{"formula": "CoCl adsorbed on the Si-terminated CoSi2(111) surface pre-covered by 5.4 Co nm⁻²", "case": "A = 1.12 nm²", "xc": "optB88-vdW//rev-vdW-DF2", "remark": "the same calculation in rev-vdW-DF2 missed its lab check on clean surfaces", "formation energy w.r.t. Co(s) + HCl(g) + H2(g) [eV]": -1.19, "change in adsorption energy relative to the clean surface (positive = weaker binding) [eV]": -0.01}
{"formula": "reaction Ru(cymene)(chd)(g) + 21/2 CH3OH(g) → Ru(s) + 21/2 CO(g) + 16 CH4(g)", "case": "chd: 1,3-cyclohexadiene, cymene: p-cymene", "xc": "r2SCAN+rVV10//rev-vdW-DF2", "remark": "this method missed its lab check, putting depositions too far uphill", "electronic energy change of the reaction, ΔE [eV]": 0.95, "Δ_rG at 200 °C, p_i = 1 bar for every gas [eV]": -10.82, "Δ_rG at 300 °C, p_i = 1 bar for every gas [eV]": -12.92, "Δ_rG at 400 °C, p_i = 1 bar for every gas [eV]": -15.00}
{"formula": "2H-MoS2", "sg": "P63/mmc, #194", "case": "W at the Mo position adjacent to N at the S position (WMo–NS), 2H polytype, at the measured lattice, charge 0, Cs symmetry, local vibrational mode: the 3rd highest of 3", "xc": "HSE", "harmonic wavenumber ν̃ [1/cm]": 554}
{"formula": "beta-Si3N4", "sg": "P63/m, #176", "case": "Hg at the Si position (HgSi), charge 0, spin 1, about Cs symmetry, nucleus: Si with 4 N at 1.71 to 1.73 Å, 1.73 Å from the atom with the most spin", "xc": "HSE", "Voronoi spin population of the atom [electrons]": 0.007, "l = 0 projected spin population in the atom's PAW sphere [electrons]": -0.003, "p-orbital spin population in the atom's PAW sphere [electrons]": -0.007, "d-projected spin magnetization within the atom's PAW sphere [electrons]": 0.009}
{"formula": "CHC(C)CC* dissociation into CCCC* and CH* on the Al/Ru-terminated RuAl(110) surface", "xc": "rev-vdW-DF2", "remark": "not checked against measurements", "reaction energy for separately adsorbed reactants and products [eV]": -0.82}
{"formula": "InP", "sg": "F-43m", "case": "S on P's site at the perfect screw dislocation, Burgers vector 1/2⟨110⟩, line along ⟨110⟩, core structure: glide set, reconstructed with a double period, one defect per 16.7 Å of line", "xc": "r²SCAN", "remark": "this method missed its lab check in Si; the core shifts or is rebuilt, so it depends on the defects' spacing", "defect–dislocation binding energy for q = +1, positive for attraction [eV]": 0.36}
{"formula": "a single Al adatom on monolayer MoTe2", "xc": "transition-state theory on r2SCAN+rVV10", "remark": "this method missed its lab check on barriers", "hopping rate per path in the easiest direction at 25 °C [s⁻¹]": 2.5e+08, "hopping rate per path in the easiest direction at 100 °C [s⁻¹]": 1.9e+09, "hopping rate per path in the easiest direction at 250 °C [s⁻¹]": 1.8e+10, "hopping rate per path in the easiest direction at 400 °C [s⁻¹]": 6.6e+10}
{"formula": "clean monoclinic ZrO2(-111) surface", "case": "C atom (in CH3Cl2Si; bonded to 3 H and Si) of reacted SiMeCl3 (split into CH3Cl2Si (on O and Zr) and Cl (on Zr)), adsorbed at an areal density of 0.75/nm²", "xc": "r2SCAN on r2SCAN+rVV10 geometries", "remark": "other products may be lower", "initial-state Bader charge of C (no core hole) [e]": -0.78, "final-state Bader charge of C, including the core-hole charge [e]": -1.46, "adsorbate Bader electron gain in the core-hole state (overstates charge transfer)": 0.15}